First-principles data

Crystal, Space group, Method, Average hole effective mass [m0]
Ag20Bi3RuF32, #82, "r2SCAN, without spin-orbit coupling, averaged at 300 K, over all directions", 29.11